[r²SCAN+rVV10] Ba2Ta2O7 [Cmcm], neutral Ba vacancy (6-fold site), 44-atom cell: net spin magnetic moment per cell = 2 μB, max. atomic spin moment ms = 0.283 μB
[rVV10] 2H-molybdenum ditelluride, Mn_Mo, substitution level 1/8: substitutional energy = 0.92 eV
[HSE] monoclinic Ga₇AlN₆P₂ [Cm], Al_Ga⁰ (site 6 of 7), 32 atoms per supercell: calculated largest energy gap near the Fermi level = 0.788 eV, calculated energy gap between occupied and unoccupied states = 0.788 eV
[LDA] monoclinic Pb₃Zr₂TiO₉ [Cm], Bi_Pb (7-fold site), substitution level 1/9 (remark: doubtful: the moment doesn't fit the electron count, so bands are partly filled on this k-mesh): net spin magnetic moment per cell = 0.667 μB, max. atomic spin moment ms = 0.367 μB
[LDA] zeta-Cu₁₀Sn₃ [P6₃/m]: E_f = 0.00 eV/atom
[r²SCAN] tetragonal Ag₂SnFCl₅ [I4mm] (remark: doubtful: it relaxed to a cell whose proportions differ from the given one's by over 8%): average volume per atom = 29.0 Å3/atom
[GGA-PBEsol] orthorhombic CoNi₃In₁₂ [Amm2]: average volume per atom = 20.5 Å3/atom
[HSE] monoclinic SrMnZrN₃ [P2₁/m], (001) facet, d_slab = 14.6 Å: magnetization M = 0.45 μ_B/atom